Computed values

NO adsorbed on the (010) surface of NiSi with mixed Ni/Si termination (lattice parameters b < a < c) by rev-vdW-DF2 (remark: this method missed its lab check on binding energies) => Gibbs adsorption energy within the harmonic approximation at 200 °C and 10 Pa -1.35 eV, Gibbs adsorption energy within the harmonic approximation at 300 °C and 10 Pa -1.09 eV, Gibbs adsorption energy within the harmonic approximation at 400 °C and 10 Pa -0.83 eV